{"compound": "MoNbS3Se", "space_group": "P3m1, trigonal", "system": "-1.5% uniaxial strain parallel to [11-20]", "method": "rVV10", "density of electronic states g(E) within roughly 0.2 eV on either side of the Fermi level [states/eV per atom]": 0.517, "E_strained − E_unstrained [meV atom⁻¹]": 2.189, "stress along the uniaxial loading direction (positive for tension) [GPa]": -2.443}
{"compound": "La-Zn-Ga compound La2ZnGa", "space_group": "Pmm2, orthorhombic", "method": "optB88-vdW", "density of electronic states g(E) within roughly 0.2 eV on either side of the Fermi level [states/eV per atom]": 0.872, "average vF [10⁵ m/s]": 2.720}
{"compound": "NaSbSe2", "space_group": "R-3m, rhombohedral", "system": "under biaxial strain of +0.75% in the (11-20) plane", "method": "PBEsol", "E_strained − E_unstrained [meV atom⁻¹]": 0.680, "avg. in-plane stress (+ = tension) [GPa]": 0.566}
{"compound": "Pt2S3Se3Ti", "space_group": "P3m1, trigonal", "method": "r2SCAN+D3(BJ)", "lowest zone-center optical phonon frequency (negative if imaginary) [cm-1]": 21.11}
{"compound": "Na2AcLuSe4", "space_group": "P2/m", "method": "mTASK", "electron effective mass m* [m₀]": 0.54}
{"compound": "La3YP4", "space_group": "Pm-3m", "method": "r²SCAN", "ΔHf [eV atom⁻¹]": -1.81}
{"compound": "CdSnTe2", "space_group": "R-3m", "method": "rSCAN", "density of electronic states g(E) within roughly 0.2 eV on either side of the Fermi level [states/eV per atom]": 0.215, "average vF [10⁵ m/s]": 5.613}
{"compound": "V-Al compound V2Al", "space_group": "I4/mmm, tetragonal", "method": "HSEsol", "computed bandgap [eV]": 0.00}
{"compound": "Cl6GeScTl", "space_group": "P312, trigonal", "method": "r²SCAN", "ΔHf [eV atom⁻¹]": -1.65}
{"compound": "Sr2Pd2Ag", "space_group": "Immm", "system": "+1.5% shear strain between [010] and [100]", "method": "PBEsol", "computed bandgap [eV]": 0.00}
{"compound": "CsBiS2", "space_group": "R3m", "method": "PET-OMat-S+D3(BJ) (machine-learned potential)", "mean atomic volume [A^3/atom]": 30.0}
{"compound": "lanthanum tin antimonide LaSn2Sb", "space_group": "P4/mmm, tetragonal", "method": "LAK", "density of electronic states g(E) within roughly 0.4 eV on either side of the Fermi level [states/eV per atom]": 0.597}